Within r2SCAN, SrHF (P42/mmc) is found to have a minimum direct band gap in r2SCAN (starting point of the model) of 4.06 eV.